* LiScSe2 (lithium scandium selenide) in P3m1, no. 156: DFT-PBEsol band gap temperature coefficient near 300 K at fixed lattice -0.039 meV/K, electronic part of the relative permittivity from the PBEsol functional 7.6, PBEsol static relative permittivity ε_r 17.2, mean polar-mode phonon energy ħω from DFT-PBEsol 37 meV